Simulation summary

* amorphous InGaO_x (In/Ga = 3/1), O atom (bonded to 3 In; 3.92 Å from the defect) at interstitial H (charge -1; as H on metal; nearest metals In at 1.8 Å, In at 1.9 Å, Ga at 2.8 Å, In at 3.1 Å and In at 3.4 Å): r²SCAN (remark: such values missed their lab check; a learned potential made the glass; usually not the lowest form at this charge) oxygen-17 quadrupolar coupling C_Q 5.15 MHz, quadrupolar asymmetry parameter ηQ 0.38